Relaxed structures from a DFT study of ZnTe (F-43m); in shear on (111) along [1-10]

They can include metastable forms, forms that only their symmetry keeps from distorting, and reference structures, such as a clean host or a free molecule. Many lattices were held, and may come from another functional.

The crystal (1 Te and 1 Zn atoms), relaxed in r2SCAN with its shear strain held at 1.4% and its other strains free:
2
Lattice="-2.117 -1.2493 3.5303 2.2073 -1.2493 3.5303 0.0581 2.4956 3.5303" pbc="T T T"
Te 0.04 -0.001 2.648
Zn 2.204 -1.249 3.53

The crystal (1 Te and 1 Zn atoms), relaxed in r2SCAN with its shear strain held at 3.5% and its other strains free:
2
Lattice="-2.0493 -1.2588 3.5312 2.2711 -1.2588 3.5312 0.1489 2.4883 3.5312" pbc="T T T"
Te 0.099 -0.007 2.648
Zn 2.265 -1.259 3.532

The crystal (1 Te and 1 Zn atoms), relaxed in r2SCAN with its shear strain held at 7% and its other strains free:
2
Lattice="-1.9349 -1.2777 3.5327 2.3772 -1.2777 3.5327 0.2992 2.4728 3.5327" pbc="T T T"
Te 0.197 -0.021 2.648
Zn 2.366 -1.278 3.535

The crystal (1 Te and 1 Zn atoms), relaxed in r2SCAN with its shear strain held at 10.5% and its other strains free:
2
Lattice="-1.8168 -1.3131 3.5353 2.4798 -1.3131 3.5353 0.4492 2.4438 3.5353" pbc="T T T"
Te 0.295 -0.045 2.646
Zn 2.463 -1.314 3.54

The crystal (1 Te and 1 Zn atoms), relaxed in r2SCAN with its shear strain held at 14% and its other strains free:
2
Lattice="-1.6972 -1.3617 3.5368 2.5791 -1.3617 3.5368 0.6012 2.4041 3.5368" pbc="T T T"
Te 0.392 -0.078 2.644
Zn 2.558 -1.363 3.546

The crystal (1 Te and 1 Zn atoms), relaxed in r2SCAN with its shear strain held at 17.5% and its other strains free:
2
Lattice="-1.5772 -1.4201 3.5354 2.6766 -1.4201 3.5354 0.7543 2.3565 3.5354" pbc="T T T"
Te 0.489 -0.119 2.639
Zn 2.651 -1.422 3.548

The crystal (1 Te and 1 Zn atoms), relaxed in r2SCAN with its shear strain held at 21% and its other strains free:
2
Lattice="-1.4555 -1.4876 3.5334 2.7732 -1.4876 3.5334 0.9068 2.3005 3.5334" pbc="T T T"
Te 0.586 -0.166 2.633
Zn 2.743 -1.49 3.55

The crystal (1 Te and 1 Zn atoms), relaxed in r2SCAN with its shear strain held at 24.5% and its other strains free:
2
Lattice="-1.3332 -1.5598 3.5292 2.8698 -1.5598 3.5292 1.0588 2.2381 3.5292" pbc="T T T"
Te 0.683 -0.217 2.624
Zn 2.835 -1.563 3.552

The crystal (1 Te and 1 Zn atoms), relaxed in r2SCAN with its shear strain held at 28% and its other strains free:
2
Lattice="-1.2102 -1.6369 3.5209 2.9677 -1.6369 3.5209 1.2086 2.1705 3.5209" pbc="T T T"
Te 0.781 -0.272 2.612
Zn 2.929 -1.641 3.55

The crystal (1 Te and 1 Zn atoms), relaxed in r2SCAN with its shear strain held at 31.5% and its other strains free:
2
Lattice="-1.0858 -1.7142 3.5113 3.0675 -1.7142 3.5113 1.3551 2.1008 3.5113" pbc="T T T"
Te 0.878 -0.328 2.597
Zn 3.024 -1.718 3.548

The crystal (1 Te and 1 Zn atoms), relaxed in r2SCAN with its shear strain held at 35% and its other strains free:
2
Lattice="-0.9575 -1.7873 3.4995 3.1714 -1.7873 3.4995 1.4938 2.0344 3.4995" pbc="T T T"
Te 0.977 -0.381 2.58
Zn 3.121 -1.792 3.545

The crystal (1 Te and 1 Zn atoms), relaxed in r2SCAN with its shear strain held at 38.5% and its other strains free:
2
Lattice="-0.8252 -1.8539 3.4885 3.2801 -1.8539 3.4885 1.6235 1.9727 3.4885" pbc="T T T"
Te 1.078 -0.429 2.561
Zn 3.222 -1.859 3.544

The crystal (1 Te and 1 Zn atoms), relaxed in r2SCAN with its shear strain held at 45.5% and its other strains free:
2
Lattice="-0.5412 -1.9517 3.4707 3.5134 -1.9517 3.4707 1.8477 1.8797 3.4707" pbc="T T T"
Te 1.292 -0.499 2.523
Zn 3.427 -1.959 3.551

The crystal (1 Te and 1 Zn atoms), relaxed in r2SCAN with its shear strain held at 42% and its other strains free:
2
Lattice="-0.6869 -1.9107 3.4785 3.3933 -1.9107 3.4785 1.7427 1.9187 3.4785" pbc="T T T"
Te 1.182 -0.469 2.542
Zn 3.324 -1.917 3.546

The crystal (1 Te and 1 Zn atoms), relaxed in PBEsol with its shear strain held at 1.4% and its other strains free:
2
Lattice="-2.1012 -1.2398 3.5037 2.1907 -1.2398 3.5037 0.0577 2.4768 3.5037" pbc="T T T"
Te 0.04 -0.001 2.628
Zn 2.188 -1.24 3.504

The crystal (1 Te and 1 Zn atoms), relaxed in PBEsol with its shear strain held at 3.5% and its other strains free:
2
Lattice="-2.0336 -1.2483 3.5047 2.2536 -1.2483 3.5047 0.1479 2.4703 3.5047" pbc="T T T"
Te 0.098 -0.007 2.628
Zn 2.248 -1.248 3.505

The crystal (1 Te and 1 Zn atoms), relaxed in PBEsol with its shear strain held at 7% and its other strains free:
2
Lattice="-1.9197 -1.2676 3.5058 2.3586 -1.2676 3.5058 0.2969 2.4548 3.5058" pbc="T T T"
Te 0.196 -0.02 2.627
Zn 2.347 -1.268 3.508

The crystal (1 Te and 1 Zn atoms), relaxed in PBEsol with its shear strain held at 10.5% and its other strains free:
2
Lattice="-1.8026 -1.3026 3.5073 2.4598 -1.3026 3.5073 0.4465 2.4267 3.5073" pbc="T T T"
Te 0.293 -0.044 2.625
Zn 2.442 -1.304 3.513

The crystal (1 Te and 1 Zn atoms), relaxed in PBEsol with its shear strain held at 14% and its other strains free:
2
Lattice="-1.6843 -1.3506 3.5077 2.5582 -1.3506 3.5077 0.5978 2.3877 3.5077" pbc="T T T"
Te 0.391 -0.077 2.622
Zn 2.536 -1.352 3.517

The crystal (1 Te and 1 Zn atoms), relaxed in PBEsol with its shear strain held at 17.5% and its other strains free:
2
Lattice="-1.5643 -1.4093 3.5064 2.6541 -1.4093 3.5064 0.7497 2.3398 3.5064" pbc="T T T"
Te 0.487 -0.117 2.617
Zn 2.627 -1.412 3.52

The crystal (1 Te and 1 Zn atoms), relaxed in PBEsol with its shear strain held at 21% and its other strains free:
2
Lattice="-1.444 -1.4771 3.503 2.7487 -1.4771 3.503 0.9028 2.2826 3.503" pbc="T T T"
Te 0.584 -0.165 2.609
Zn 2.717 -1.48 3.521

The crystal (1 Te and 1 Zn atoms), relaxed in PBEsol with its shear strain held at 24.5% and its other strains free:
2
Lattice="-1.3235 -1.5511 3.4959 2.8427 -1.5511 3.4959 1.0562 2.2181 3.4959" pbc="T T T"
Te 0.68 -0.218 2.597
Zn 2.806 -1.554 3.52

The crystal (1 Te and 1 Zn atoms), relaxed in PBEsol with its shear strain held at 28% and its other strains free:
2
Lattice="-1.2018 -1.6339 3.4852 2.9362 -1.6339 3.4852 1.2089 2.1473 3.4852" pbc="T T T"
Te 0.777 -0.277 2.583
Zn 2.896 -1.637 3.516

The crystal (1 Te and 1 Zn atoms), relaxed in PBEsol with its shear strain held at 31.5% and its other strains free:
2
Lattice="-1.0776 -1.7111 3.4706 3.0333 -1.7111 3.4706 1.3555 2.0783 3.4706" pbc="T T T"
Te 0.874 -0.332 2.564
Zn 2.987 -1.715 3.51

The crystal (1 Te and 1 Zn atoms), relaxed in PBEsol with its shear strain held at 38.5% and its other strains free:
2
Lattice="-0.8186 -1.8649 3.4339 3.2358 -1.8649 3.4339 1.6298 1.9359 3.4339" pbc="T T T"
Te 1.075 -0.445 2.512
Zn 3.173 -1.868 3.497

The crystal (1 Te and 1 Zn atoms), relaxed in PBEsol with its shear strain held at 42% and its other strains free:
2
Lattice="-0.678 -1.9293 3.4114 3.3449 -1.9293 3.4114 1.7481 1.8726 3.4114" pbc="T T T"
Te 1.181 -0.493 2.476
Zn 3.267 -1.933 3.494

The crystal (1 Te and 1 Zn atoms), relaxed in PBEsol with its shear strain held at 35% and its other strains free:
2
Lattice="-0.9502 -1.7891 3.4551 3.1333 -1.7891 3.4551 1.496 2.0065 3.4551" pbc="T T T"
Te 0.974 -0.389 2.541
Zn 3.08 -1.793 3.505

The crystal (1 Te and 1 Zn atoms), relaxed in RPBE with its shear strain held at 1.4% and its other strains free:
2
Lattice="-2.1692 -1.28 3.6172 2.2613 -1.28 3.6172 0.0599 2.557 3.6172" pbc="T T T"
Te 0.041 -0.001 2.713
Zn 2.259 -1.28 3.617

The crystal (1 Te and 1 Zn atoms), relaxed in RPBE with its shear strain held at 3.5% and its other strains free:
2
Lattice="-2.0998 -1.2812 3.6181 2.3284 -1.2812 3.6181 0.1512 2.5559 3.6181" pbc="T T T"
Te 0.1 -0.001 2.713
Zn 2.323 -1.282 3.619

The crystal (1 Te and 1 Zn atoms), relaxed in RPBE with its shear strain held at 7% and its other strains free:
2
Lattice="-1.9808 -1.3043 3.6199 2.438 -1.3043 3.6199 0.3025 2.5375 3.6199" pbc="T T T"
Te 0.2 -0.017 2.713
Zn 2.427 -1.305 3.622

The crystal (1 Te and 1 Zn atoms), relaxed in RPBE with its shear strain held at 10.5% and its other strains free:
2
Lattice="-1.8588 -1.3382 3.6232 2.5448 -1.3382 3.6232 0.4535 2.5099 3.6232" pbc="T T T"
Te 0.301 -0.04 2.713
Zn 2.529 -1.34 3.628

The crystal (1 Te and 1 Zn atoms), relaxed in RPBE with its shear strain held at 14% and its other strains free:
2
Lattice="-1.7367 -1.3805 3.6259 2.6496 -1.3805 3.6259 0.6064 2.4745 3.6259" pbc="T T T"
Te 0.4 -0.069 2.712
Zn 2.629 -1.383 3.633

The crystal (1 Te and 1 Zn atoms), relaxed in RPBE with its shear strain held at 17.5% and its other strains free:
2
Lattice="-1.6121 -1.4323 3.6273 2.7526 -1.4323 3.6273 0.7587 2.4305 3.6273" pbc="T T T"
Te 0.5 -0.105 2.71
Zn 2.728 -1.435 3.638

The crystal (1 Te and 1 Zn atoms), relaxed in RPBE with its shear strain held at 21% and its other strains free:
2
Lattice="-1.4853 -1.4941 3.629 2.8538 -1.4941 3.629 0.9105 2.378 3.629" pbc="T T T"
Te 0.599 -0.148 2.706
Zn 2.824 -1.498 3.645

The crystal (1 Te and 1 Zn atoms), relaxed in RPBE with its shear strain held at 24.5% and its other strains free:
2
Lattice="-1.3584 -1.5629 3.6279 2.9551 -1.5629 3.6279 1.0623 2.3198 3.6279" pbc="T T T"
Te 0.699 -0.196 2.7
Zn 2.921 -1.568 3.649

The crystal (1 Te and 1 Zn atoms), relaxed in RPBE with its shear strain held at 28% and its other strains free:
2
Lattice="-1.23 -1.6351 3.6234 3.0568 -1.6351 3.6234 1.2119 2.2567 3.6234" pbc="T T T"
Te 0.799 -0.247 2.691
Zn 3.018 -1.642 3.649

The crystal (1 Te and 1 Zn atoms), relaxed in RPBE with its shear strain held at 31.5% and its other strains free:
2
Lattice="-1.1004 -1.7081 3.6176 3.1607 -1.7081 3.6176 1.3582 2.1899 3.6176" pbc="T T T"
Te 0.899 -0.299 2.681
Zn 3.116 -1.715 3.65

The crystal (1 Te and 1 Zn atoms), relaxed in RPBE with its shear strain held at 35% and its other strains free:
2
Lattice="-0.9678 -1.7769 3.6099 3.2683 -1.7769 3.6099 1.4979 2.1277 3.6099" pbc="T T T"
Te 1.002 -0.349 2.668
Zn 3.216 -1.785 3.649

The crystal (1 Te and 1 Zn atoms), relaxed in RPBE with its shear strain held at 42% and its other strains free:
2
Lattice="-0.6886 -1.8894 3.6031 3.4986 -1.8894 3.6031 1.7481 2.023 3.6031" pbc="T T T"
Te 1.22 -0.433 2.653
Zn 3.418 -1.896 3.653

The crystal (1 Te and 1 Zn atoms), relaxed in RPBE with its shear strain held at 38.5% and its other strains free:
2
Lattice="-0.8312 -1.8376 3.6053 3.3806 -1.8376 3.6053 1.6289 2.0717 3.6053" pbc="T T T"
Te 1.107 -0.393 2.659
Zn 3.318 -1.846 3.65
